formula  system  functional  mean Born effective charge of Ga (perpendicular to c) [e]  mean Born effective charge of Ga (along c) [e]  mean Born effective charge of Zn (perpendicular to c) [e]  mean Born effective charge of Zn (along c) [e]  mean Born effective charge of Zr (perpendicular to c) [e]  mean Born effective charge of Zr (along c) [e]
wurtzite GaN with Zn on 8.33% of the cation sites and Zr on 8.33% of the cation sites  (0001) film at +2% biaxial strain, one quasi-random Ga40Zn4Zr4N48 cell  r2SCAN+rVV10  2.70  2.82  1.98  2.13  3.78  4.56